{"compound": "orthorhombic lanthanum dititanate", "space_group": "Cmc2_1, no. 36", "system": "neutral O-site vacancy (V_O), 4a site (0, 0.38, 0.81), O-rich conditions", "method": "r²SCAN", "defect formation energy [eV]": 5.66}
{"compound": "barium antimonate", "space_group": "P-31m, no. 162", "system": "Cl at the O position (Cl_O)", "method": "r2SCAN with HSE06 band edges", "unpaired electrons (charge +1)": 0.00, "unpaired electrons (charge 0)": 1, "unpaired electrons (charge -1)": 0.00}